Within HSE, the complex formed by a N self-interstitial and Ga substituting for Al in wurtzite AlN [P63mc, #186] (charge +1, spin 1, about Cs symmetry, nucleus: Al with 4 N at 1.86 to 1.90 Å, 5.28 Å from the atom with the most spin, mean of 2 alike) (remark: the isotropic part lacks core polarization) is found to have an isotropic ²⁷Al hyperfine coupling a of 4.62 MHz and an axial ²⁷Al hyperfine coupling b (A∥ = a + 2b) of 0.47 MHz.